Computed values

compound	case	method	total spin magnetic moment of the cell [μ_B]	maximum spin magnetic moment on a single atom [μ_B]
α-lithium nitride	nitrogen-site carbon, under +1% of biaxial strain in the (0001) plane, 1 in 8	PBE	1	0.390